Calculated properties

[r2SCAN+rVV10] YbIn2Se4 (ytterbium indium selenide) (space group Cccm): electric field gradient (EFG) Vzz at indium nuclei = -8.77 ×10²¹ V/m², In-site field-gradient asymmetry parameter = 0.75, absolute value of the nuclear quadrupole coupling constant of indium = 164 MHz, frequency of the uppermost In NQR line = 26.0 MHz
[r²SCAN] CuInSeS (space group I212121): electron effective mass = 0.07 m_0
[r²SCAN] Ta12NbO33 (space group C2): Ta 5d PDOS per atom integrated over occupied states = 2.3, Ta 5d-band center vs. EF (occupied states) = -3.79 eV, Nb 4d PDOS per atom integrated over occupied states = 2.6, Nb 4d-band center vs. EF (occupied states) = -3.40 eV, O 2p PDOS per atom integrated over occupied states = 4.9, O 2p-band center vs. EF (occupied states) = -2.49 eV
[r2SCAN+U] Pb2NiPuO8 (lead nickel plutonium oxide) (space group Cmmm): average Bader volume per Pb atom = 13.9 Å^3, average Bader volume per Ni atom = 9.6 Å^3, average Bader volume per Pu atom = 13.9 Å^3, average Bader volume per O atom = 13.8 Å^3
[r2SCAN shifted to the HSE06 gap with spin–orbit coupling] intermetallic Na2AgBi (space group Cmcm): static refractive index n(0) = 3.76, electronic dielectric constant = 14.1, real refractive index (589 nm) = 3.67, optical birefringence (λ → ∞) = 1.007, birefringence at 589 nm = 1.060, direct-transition absorption onset at α = 1 × 10⁴ cm⁻¹ = 0.82 eV
[r2SCAN+rVV10] CdInGaTeSe3 (space group P1): electric field gradient (EFG) Vzz at gallium nuclei = 1.84 ×10²¹ V/m², Ga-site field-gradient asymmetry parameter = 0.08, absolute value of the nuclear quadrupole coupling constant of gallium = 7.61 MHz, frequency of the uppermost Ga NQR line = 3.81 MHz, electric field gradient (EFG) Vzz at tellurium nuclei = -25.5 ×10²¹ V/m², Te-site field-gradient asymmetry parameter = 0.58
[r²SCAN] intermetallic Cr2Ni6Rh (space group Fmmm): bulk modulus B0 = 186 GPa
[r2SCAN shifted to the HSE06 gap] thallous selenate (space group P212121): static refractive index n(0) = 1.97, electronic dielectric constant = 3.90, real refractive index (589 nm) = 2.03, optical birefringence (λ → ∞) = 0.004, birefringence at 589 nm = 0.004, Abbe no. = 24; vs experimental value: Tl2SeO4 (Pnma): refractive index 1.9592 (at 589 nm, middle principal value)
[r²SCAN] intermetallic UNiZn (space group P-62m): Drude plasma energy ħΩ_p = 1.79 eV, square root of the mean-square Fermi velocity = 1.91 ×10⁵ m/s, ρλ = 32.0 ×10⁻¹⁶ Ω m², minimum plasma energy ħω_p = 1.76 eV, ωp,max = 1.80 eV, best-axis ρλ = 30.6 ×10⁻¹⁶ Ω m²
[r2SCAN+rVV10] Ca2Ag2BiSb (calcium silver bismuth antimonide) (space group Pm), 121Sb Mössbauer resonance: ⟨δ⟩ relative to InSb = 1.12 mm/s
[r2SCAN+rVV10 shifted to the HSE06 gap] Rb2Ge3P3 (space group C2/m): principal index of refraction at λ = 589 nm with vibration direction 41° from c = 2.92, refractive index at 589 nm for light polarized at 47° to a = 3.19, refractive index n along [010] at λ = 589 nm = 3.27
[r2SCAN with spin–orbit coupling] Rb2CdCrCl6 (rubidium cadmium chromium chloride) (space group I4/mmm): MAE per unit volume = 0.20 MJ/m³, magnetocrystalline energy = 0.34 meV per magnetic atom, net spin magnetization = 0.18 T